{"formula": "fluorine incorporated in place of oxygen in an amorphous In-Zn-O network (In-to-Zn ratio of 1 to 2)", "case": "at an O site originally bonded to Zn at 1.96 Å, Zn at 2.03 Å, In at 2.06 Å, In at 2.46 Å", "xc": "DD-PBE0", "remark": "a learned potential made the glass; not checked against measurements; one site in one model; one of its charges may have a lower form", "transition level below conduction band (+1/-1) [eV]": -0.62}
{"formula": "O interstitial in 4:1:1 (In:Ga:Zn) amorphous In-Ga-Zn oxide", "case": "at a site where it rests at charge 0 as a peroxide ion, with O bonded to Zn at 2.08 Å, In at 2.16 Å, and O bonded to In at 2.18 Å, In at 2.31 Å, Zn at 2.36 Å", "xc": "DD-PBE0", "remark": "a learned potential made the glass; not checked against measurements, and a related check on crystals missed; a single hole may be bound too weakly; one site in one model", "transition level below conduction band (-1/-2) [eV]": 1.40, "transition level above valence band (-1/-2) [eV]": 1.56}
{"formula": "fluorine incorporated in place of oxygen in an amorphous Ga-Zn-O network (Ga-to-Zn ratio of 5 to 1)", "case": "at an O site originally bonded to Ga at 1.84 Å, Ga at 1.86 Å, Zn at 2.03 Å", "xc": "HSE06 hybrid DFT", "remark": "a learned potential made the glass; not checked against measurements; one site in one model; one of its charges may have a lower form; the ion has left its site, so it's more like an interstitial near a neutral vacancy; it settled at another place or with other bonds", "transition level below conduction band (+1/-1) [eV]": 0.06}
{"formula": "H_i in a-In-Mg-O (In:Mg = 5:1)", "case": "mean over sites", "xc": "HSE06 (relaxed in HSE06)", "remark": "a learned potential made the glass; not checked against measurements; the RPA puts such levels lower in energy", "transition level below conduction band (+1/-1, counting only the hydride at -1) [eV]": -1.26}
{"formula": "interstitially incorporated O2 molecule in amorphous indium-gallium oxide (In:Ga molar ratio of 1:5)", "case": "at a site beside a void where it rests at charge 0 as a triplet O2 molecule, with O bonded to In at 2.55 Å, and O bonded to no metal", "xc": "HSE06 hybrid DFT", "remark": "a learned potential made the glass; not checked against measurements, and a related check on crystals missed; one site in one model; includes a lasting rearrangement of the glass", "transition level below conduction band (0/-2) [eV]": 0.95, "transition level below conduction band (0/-1) [eV]": 1.17}
{"formula": "interstitial H in amorphous In2O3 (in cells of 150 atoms)", "case": "150-atom sample no. 5", "xc": "HISS", "remark": "a learned potential made the glass; not checked against measurements", "transition level below conduction band (+1/-1, between each charge's most stable site, counting only the hydride at -1) [eV]": -1.15, "transition level below conduction band (+1/-1, between each charge's most stable site) [eV]": -0.99}
{"formula": "chlorine substituting for oxygen in amorphous InGaZnO4 with a low density of 4.75 g/cm³", "case": "at an O site originally bonded to Zn at 2.06 Å, In at 2.07 Å, In at 2.09 Å", "xc": "HISS", "remark": "a learned potential made the glass; not checked against measurements; one site in one model; one of its charges may have a lower form; the ion has left its site, so it's more like an interstitial near a neutral vacancy; includes a lasting rearrangement of the glass", "transition level below conduction band (+1/-1) [eV]": 0.41}
{"formula": "alpha-quartz germanium oxide", "case": "Zn_i defect", "xc": "HSE06 hybrid DFT", "remark": "a lower state may be missing; the host's gap may be too narrow; this method missed its lab check", "transition level below conduction band (+2/0) [eV]": 1.48}